First-principles data

1. indium gallium oxide (amorphous, 2 In per 1 Ga), O atom (bonded to 3 In at 1.99 to 2.16 Å), defect-free, quenched sample 5: r2SCAN with semicore states (remark: such values missed their lab check; a learned potential made the glass) ¹⁷O NMR quadrupolar coupling parameter C_Q 4.56 MHz